With r²SCAN+U, we obtain for a neutral O vacancy in Sr3InCrO6 (space group R-3c) (O-rich) a change of net moment of 0.0 μB.

Calculations on a V(Si) (q = 0) center in Al2SiS (space group I-42d, No. 122) (Si-rich chemical potentials) with r2SCAN yield a change of net moment of 0.0 μB.

Calculations on a V(Ge) (q = 0) center in SrGeTeO6 (space group P312, No. 149) (Ge-rich chemical potentials) with r2SCAN yield a change of net moment of 0.0 μB.

With r2SCAN, we obtain for a V(Mg) (q = 0) center in MgBa3Si2O8 (space group P-3, No. 147) (Wyckoff position 1b (0, 0, 0.5), in the Mg-rich limit) a change of net moment of 0.0 μB.